* α-cristobalite SiO2(101) with a surface NH2 density of 4.9 nm⁻², etch step (*O)3Si(OH) + H2O(g) → (*O)2Si(OH)2 + *OH (H2O breaking the Si-O back bond), simulation cell of 1.63 nm²: HSE06-D3(BJ)//r²SCAN+rVV10 (remark: r2SCAN+rVV10 missed its lab check on barriers; a higher saddle may lie on the way; the surface is metastable, as it has a lower form) activation barrier relative to the adsorbed reactants 1.84 eV, ΔE‡ measured from the separated reactants 1.29 eV, reverse barrier 1.30 eV
* otherwise clean Si0.5Ge0.5(001)-(2×1) coherently strained to Si (−2.0% strain), reaction In(CH3)2* → InCH3* + CH3* (decomposition of an adsorbed fragment; the group's CH3 moves to a surface Si atom that is three or more bonds from its site, and its In atom bonds to a surface Si atom that is two bonds from its site) at the two atoms of one dimer (Si-In(CH3)2 and Si-CH3), A = 2.36 nm² per surface cell: r²SCAN+rVV10 (remark: this method missed its lab check on barriers; a state with two lone dangling bonds may have a lower, spin-polarized form; one random arrangement of the alloy) forward barrier from the beginning of the reaction path 0.11 eV, reverse barrier 1.51 eV
* amorphous AlOF model, ligand transfer F* + AlCl2(CH3) → Cl* + AlFCl(CH3), which hands Cl to a top Al atom (originally bonded to 4 F and 2 O), surface area of 1.39 nm² per cell: ωB97M-V//r²SCAN+rVV10 (remark: r2SCAN+rVV10 missed its lab check on barriers; a lower path may exist; one site of one small amorphous model; the barrier may be largely the molecule's release from another site; the starting site has a lower form) activation barrier relative to the adsorbed state 1.33 eV, energy of the TS referenced to the separated reactants -0.37 eV, reverse activation energy from the adsorbed products 1.09 eV
* LiF (100), ligand transfer F* + Al(NMe2)3 → NMe2* + AlF(NMe2)2, which hands NMe2 to a top Li atom (originally bonded to 5 F), surface area of 1.18 nm² per cell: rev-vdW-DF2//r²SCAN+rVV10 (remark: r2SCAN+rVV10 missed its lab check on barriers; a higher saddle may lie on the way; a lower path may exist; a surface atom is also pulled from its site; the saddle may be that of another motion) activation barrier relative to the adsorbed state 2.40 eV, energy of the TS referenced to the separated reactants 1.26 eV, reverse activation energy from the adsorbed products 0.41 eV
* otherwise hydrogen-terminated 4H-SiC(11-20) surface, reaction SiCl2(g) + CH3* → CH2(SiHCl2)* (insertion in a surface bond) at a surface Si atom, an adjacent C capped with H, A_cell = 1.07 nm²: HSE06-D3(BJ)//r²SCAN+rVV10 with a CCSD(T) cluster correction (remark: not checked against measurements; a higher saddle may lie on the way) energy barrier relative to the adsorbed reactants 2.24 eV, E(TS) − E(separated reactants) 1.58 eV, reverse barrier 3.50 eV, overall kinetic barrier (largest E_later − E_earlier over all pairs of states) 2.24 eV
* amorphous GeSe2, reaction Ge-Se + HF → Ge-F + H-Se of one molecule with one Ge-Se bond, mean over 3 typical bonds: PBE0-D3(BJ) on r²SCAN+rVV10 geometries (remark: barely checked against measurements; a learned potential made the glass; probably about 0.2 eV too low, to judge by coupled cluster on molecules; a higher saddle may lie on the way) transition-state energy above the molecule's lowest state beside the bond 1.45 eV
* β-Si3N4(0001) with 6.0 NH2 and 6.0 NH per nm², etch step (*N)2(*NH)SiF + HF(g) → (*N)2SiF2···*NH2 (HF adding across the Si-N back bond (to *NH); biaxially strained by -4%), 1.38 nm² cell: HSE06-D3(BJ)//r²SCAN+rVV10 (remark: r2SCAN+rVV10 missed its lab check on barriers; a lower path may exist) activation barrier relative to the adsorbed reactants 1.85 eV
* bare GaP(110), etch step PF3(g) → F (on 1 Ga) + PF2 (on 1 P) (PF3 breaking its P-F bond), 1.25 nm² cell: RPBE//r²SCAN+rVV10 (remark: not checked against measurements) activation barrier relative to the adsorbed state 0.68 eV, energy of the TS referenced to the separated reactants 0.82 eV, reverse barrier 0.50 eV, overall barrier height, max(E_j − E_i) for state j after state i 0.82 eV
* Cl/Ge(110), reaction AsH3(g) + Cl* → AsH2* + HCl(g) (exchange with a surface group; the two bonds swap partners) at a surface Ge atom, A = 1.36 nm² per surface cell: RPBE//r²SCAN+rVV10 (remark: not checked against measurements; includes the strain of a crowded layer) activation barrier relative to the adsorbed state 2.78 eV, apparent barrier referenced to separated reactants 2.84 eV, reverse activation energy from the adsorbed products 2.83 eV, overall barrier height, largest energy difference between any state and a later, higher one, counting desorption 2.84 eV
* bare GaSb(110), etch step *SbH + HCl(g) → Cl (on 1 Ga) + *SbH-H (HCl splitting its H-Cl bond; once the site has reacted with 1 HCl), 1.58 nm² cell: HSE06-D3(BJ)//r²SCAN+rVV10 (remark: not checked against measurements) activation barrier relative to the adsorbed reactants 0.84 eV, ΔE‡ measured from the separated reactants 0.18 eV, reverse barrier 0.63 eV
* bare InAs(110), reaction H2S → SH* + H* (dissociative adsorption), 1.57 nm² cell: RPBE//r²SCAN+rVV10 (remark: r2SCAN+rVV10 missed its lab check on barriers) activation barrier relative to the adsorbed state 0.84 eV, apparent barrier referenced to separated reactants 0.60 eV, reverse barrier from an intermediate 0.18 eV
* Si(111):H, reaction SnCl2(g) + H* → SnHCl2* (insertion in a surface bond) at a surface Si atom, in-plane supercell area of 1.15 nm²: rev-vdW-DF2//r²SCAN+rVV10 (remark: not checked against measurements) energy barrier relative to the adsorbed reactants 1.46 eV, E(TS) − E(separated reactants) 0.99 eV, reverse barrier 1.27 eV, overall kinetic barrier (largest E_later − E_earlier over all pairs of states) 1.46 eV
* hexagonal La2O3(0001) with no adsorbates, etch step CH2F2(g) → CH2F (on 1 La and 1 O) + F (on 3 La), with the surface's La-O formed (CH2F2 breaking its C-F bond), simulation cell of 1.20 nm²: RPBE//r²SCAN+rVV10 (remark: not checked against measurements; a lower path may exist) activation barrier relative to the adsorbed reactants 2.02 eV, ΔE‡ measured from the separated reactants 2.13 eV, reverse barrier 3.18 eV, E_a,overall (largest value of later-state energy minus earlier-state energy) 2.13 eV
* otherwise bare GaAs(110), reaction C(CH3)3* → H* + CH2C(CH3)2(g) (β-hydride elimination; the group's β H atom goes to the Ga atom that bore the alkyl) at two bonded surface atoms (Ga-C(CH3)3 and bare As), A = 1.35 nm² per surface cell: HSE06-D3(BJ)//r²SCAN+rVV10 (remark: not checked against measurements; a higher saddle may lie on the way; a lower path may exist; the saddle covers only a later part of the step; the surface rearranged as it relaxed) reaction barrier 1.43 eV
* fluorinated wurtzite ZnO (10-10) surface with an F coverage of 11.9 nm⁻², ligand transfer F* + CH3COCl → Cl* + CH3COF, which hands Cl to a top Zn atom (originally bonded to 4 F and 1 O), surface area of 1.34 nm² per cell: rev-vdW-DF2//r²SCAN+rVV10 (remark: r2SCAN+rVV10 missed its lab check on barriers; a higher saddle may lie on the way; other bonds change too; the barrier may be largely the molecule's release from another site; the surface is metastable, as it has a lower form) activation barrier relative to the adsorbed state 0.48 eV
* clean Ge0.875Sn0.125(001)-(2×1) surface, pseudomorphically strained to Ge (−1.9% strain), reaction SiH3CH3(g) → SiH2CH3* + H* (dissociative adsorption) at the two atoms of one dimer (bare Ge and bare Ge), A = 2.56 nm² per surface cell: r²SCAN+rVV10 (remark: this method missed its lab check on barriers; a lower path may exist; one random arrangement of the alloy) activation barrier relative to the adsorbed state 0.72 eV, apparent barrier referenced to separated reactants 0.21 eV, reverse barrier 1.64 eV, overall kinetic barrier (largest cumulative energy climb between any state and a later one) 0.72 eV